DFT results

r2SCAN + SOC gives holes in hexagonal Ba3InB9O18 (No. 176) a Seebeck coefficient α for a doping density of 1e+18/cm³ at 600 K of 761 uV/K, a Seebeck coefficient α for a doping density of 1e+19/cm³ at 600 K of 562 uV/K, a Seebeck coefficient α for a doping density of 1e+20/cm³ at 600 K of 364 uV/K and a Seebeck coefficient α for a doping density of 1e+21/cm³ at 600 K of 166 uV/K.